First-principles data

formula & case & functional & shortest Si–Co bond length between adsorbate and surface [Å] & minimum Si-Si bond length between adsorbate and surface [Å] & shortest H–Co bond length between adsorbate and surface [Å] & shortest Cl–Co bond length between adsorbate and surface [Å] & max. Si-H bond length (adsorbate) [Å] & internal Si-Cl bond length of the adsorbate [Å] \\
\hline
SiH2Cl* on Co/Si-terminated CoSi(100) precovered with 3.4 CO/nm² & surface cell area 1.17 nm² & rev-vdW-DF2 & 2.26 & 2.69 & 1.58 & 2.48 & 1.77 & 2.23 \\